First-principles data

Within PBE, Ta3Ir13 (P4/mmm) is found to have a magnetic moment per atom of 0.00 μB/atom. K2CoH6 (I4/mmm) was studied in r²SCAN (remark: the magnetic order is undecided), where its magnetic moment per atom equals 0.00 μB/atom. Within r²SCAN, Ba5Mn6C2P6 (Pm, No. 6) is found to have a magnetic moment per atom of 0.00 μB/atom. Cr7Ni2Sb8 (P1, No. 1) was studied in r²SCAN, where its magnetic moment per atom equals 1.35 μB/atom. Within r²SCAN+D4, NSe2Br3 (Fmm2, No. 42) is found to have a magnetic moment per atom of 0.00 μB/atom. Cs3PdAu (Pnma, No. 62) was studied in PBE, where its magnetic moment per atom equals 0.00 μB/atom. K5As2O4(N3)3 (Cm) was studied in r²SCAN+rVV10, where its magnetic moment per atom equals 0.00 μB/atom. Within r²SCAN, La3ReN5 (I4/mcm) is found to have a magnetic moment per atom of 0.00 μB/atom.